Task: estimate the r2SCAN meta-GGA result for tetragonal NbSiAs in P4/nmm.
Answer: magnetization M 0.00 μB/atom

Q: What does our DFT code (PBEsol) give for Si: the Si(001) surface with 3 F added, structure d76d4b?
A: The ΔE vs. initial structure is 0.21 eV.

Task: estimate the VASP (PBEsol with hybrid band edges) result for 10^18.75 cm⁻³ Na-doped SnS from growth at 350 °C and anion share 1.
Answer: log10 of the p-type carrier density in 1/cm³ 18.84, thermal ionisation energy of the acceptor 0.00140 eV and chemical-potential supersaturation -0.291 eV

Q: What does r2SCAN meta-GGA give for orthorhombic Hf<sub>2</sub>Ti<sub>5</sub>Al<sub>13</sub> in Pmm2?
A: The calculated band-gap energy is 0.00 eV.